First-principles data

gadolinium-doped HfO$_{2}$, monoclinic P21/c polymorph, 6.25% cation-site substitution, 1.56% of O sites vacant as compensation, clamped to the polar phase's (111) plane at +2% biaxial strain, in its own lowest orientation, one quasi-random Hf30Gd2O63 cell / r2SCAN+rVV10 / mean Born effective charge of Gd 3.95 e / mean Born effective charge of Hf 5.13 e / mean Born effective charge of O -2.57 e